Simulation summary

With PBEsol ΔSCF on r2SCAN+rVV10 geometries, we obtain for a surface O atom (bonded to H and Hf, and to Zr of the adsorbate; level with the adsorbate-free surface's top heavy atom; one of 2 alike) beside reacted Zr(NMe2)4 (turned into C8H25N4Zr (with H from the slab, on Hf and O)) on a-HfO$_2$ (6.7 OH/nm²) (0.84 nm⁻² coverage) (remark: its lab check passed, but had no case like this; one small patch, and a learned potential made the glass; other products may be lower) an E$_B$(O 1s) (adsorbate-free surface E$_{vac}$ = 0, calibrated to one experimental line) of 536.22 eV and an O 1s relative binding energy (substrate line set to zero) of 1.71 eV.

Calculations on an O atom (in O2; bonded to O, and to Si of the surface) of reacted O3 (split into CH3O (with CH3 from the slab, with no bond to the surface) and O2 (on C and Si)) on a-SiO$_2$ (4.1 Si-CH$_3$/nm²) (0.69 nm⁻² coverage) with r2SCAN ΔSCF on r2SCAN+rVV10 geometries (remark: its lab check passed, but had no case like this; one small patch, and a learned potential made the glass; other products may be lower) yield an E$_B$(O 1s) (adsorbate-free surface E$_{vac}$ = 0, calibrated to one experimental line) of 538.08 eV, an O 1s relative binding energy (substrate line set to zero) of 0.75 eV, an initial-state contribution to the O 1s core-level shift relative to the substrate peak of 0.97 eV and a final-state contribution to the O 1s core-level shift relative to the substrate peak of -0.22 eV.